Simulation summary

| compound | symmetry | theory | remark | ΔH_mix relative to Ir4Cd3Si (I4/mmm) and Ir4Mg3Si (I4/mmm) [meV atom⁻¹] |
|---|---|---|---|---|
| Ir8Mg5CdSi2 | Amm2 | r2SCAN+SOC | doubtful: it includes the strain energy of another functional's geometry | -9.133 |